Simulation summary

At the r2SCAN meta-GGA level, a GaIn2Te2Se(100) slab [Imm2] (6.3 Å film) shows a mean nearest-neighbour (NN) spacing of 2.830 angstrom, an extent of the slab's atomic coordinates along the surface normal of 5.111 angstrom and a shortest nearest-neighbor distance of 2.464 angstrom.

According to DFT (PBEsol), the (010) surface of Ru3Co2Cu [Amm2] (3.9 Å film) has a mean nearest-neighbour (NN) spacing of 2.395 angstrom, an extent of the slab's atomic coordinates along the surface normal of 2.612 angstrom and a shortest nearest-neighbor distance of 2.181 angstrom.

At the DFT (PBEsol) level, a (100) film of Ti2MoAl3 (about 8 Å thick (on the ordered crystal's own axes), with Ge for the outermost Al) shows a mean nearest-neighbour (NN) spacing of 2.630 angstrom, a vertical height h between the lowest and highest atoms of 6.174 angstrom and a shortest interatomic distance between a substituted site and the remainder of the film of 2.674 angstrom.

At the HSE06+D3 level, a 2D sheet of ordered HfS1.5Se0.5 [P-3m1] (1 layer) shows a mean nearest-neighbour (NN) spacing of 2.556 angstrom, a vertical height h between the lowest and highest atoms of 3.239 angstrom and a cell length a of 7.298 angstrom.

At the DFT (PBEsol) level, the (100) surface of Na2CdSnS4 [I-4] (12.9 Å film) shows a mean nearest-neighbour (NN) spacing of 2.492 angstrom, an extent of the slab's atomic coordinates along the surface normal of 12.49 angstrom and a shortest nearest-neighbor distance of 2.341 angstrom.

According to r2SCAN meta-GGA, the (100) surface of LaRhNiSnAs [P4/nmm] (8.6 Å film) has a mean nearest-neighbour (NN) spacing of 2.541 angstrom, an extent of the slab's atomic coordinates along the surface normal of 7.148 angstrom and a shortest nearest-neighbor distance of 2.310 angstrom.

At the DFT (PBEsol) level, a (010)-oriented film of MoTaSi (about 12 Å thick ({100} on the underlying tetragonal axes), with Ti for the outermost Ta) shows a mean nearest-neighbour (NN) spacing of 2.519 angstrom, a vertical height h between the lowest and highest atoms of 10.42 angstrom and a shortest interatomic distance between a substituted site and the remainder of the film of 2.531 angstrom.

At the r2SCAN meta-GGA level, a Cu6TaTi2(11-20) slab [P6/mmm] (10.9 Å film) shows a mean nearest-neighbour (NN) spacing of 2.463 angstrom, an extent of the slab's atomic coordinates along the surface normal of 9.708 angstrom and a shortest nearest-neighbor distance of 2.394 angstrom.

At the HSE06 hybrid DFT level, a CdSiN2(110) slab [I-42d] (13.5 Å film) shows a mean nearest-neighbour (NN) spacing of 1.842 angstrom, an extent of the slab's atomic coordinates along the surface normal of 12.54 angstrom and a shortest nearest-neighbor distance of 1.640 angstrom.

According to r2SCAN meta-GGA, an InCu3(0001) slab [P63/mmc] (4.3 Å film) has a mean nearest-neighbour (NN) spacing of 2.584 angstrom, an extent of the slab's atomic coordinates along the surface normal of 2.788 angstrom and a shortest nearest-neighbor distance of 2.528 angstrom.

At the r2SCAN meta-GGA level, the (0001) surface of Ag3Zn3Al [P63/m] (4.4 Å film) shows a mean nearest-neighbour (NN) spacing of 2.756 angstrom, an extent of the slab's atomic coordinates along the surface normal of 2.418 angstrom and a shortest nearest-neighbor distance of 2.750 angstrom.

According to DFT (PBEsol), a (11-20)-oriented film of GaRhCaSr (about 11 Å thick (on the ordered crystal's own axes), with Sn for the outermost Ga) has a mean nearest-neighbour (NN) spacing of 2.702 angstrom, a vertical height h between the lowest and highest atoms of 9.302 angstrom and a shortest interatomic distance between a substituted site and the remainder of the film of 2.576 angstrom.

At the r2SCAN meta-GGA level, an YBa2S3(010) slab [C2/m] (6.3 Å film) shows a mean nearest-neighbour (NN) spacing of 2.815 angstrom, an extent of the slab's atomic coordinates along the surface normal of 4.535 angstrom and a shortest nearest-neighbor distance of 2.653 angstrom.

According to r2SCAN meta-GGA, the (110) surface of Pt4Cu [I4/m] (4.3 Å film) has a mean nearest-neighbour (NN) spacing of 2.571 angstrom, an extent of the slab's atomic coordinates along the surface normal of 2.878 angstrom and a shortest nearest-neighbor distance of 2.546 angstrom.

At the r2SCAN+D3(BJ) level, a 2D sheet of Mo4TaS10 [Cm] (1 layer) shows a mean nearest-neighbour (NN) spacing of 2.406 angstrom, a vertical height h between the lowest and highest atoms of 3.115 angstrom, a cell length a of 3.215 angstrom and a cell length b of 27.83 angstrom.

According to HSE06+D3, a sheet of Sb2STe2 [P2/m] (2 layers) has a mean nearest-neighbour (NN) spacing of 2.791 angstrom, a vertical height h between the lowest and highest atoms of 17.76 angstrom and an average layer spacing d_avg of 10.19 angstrom.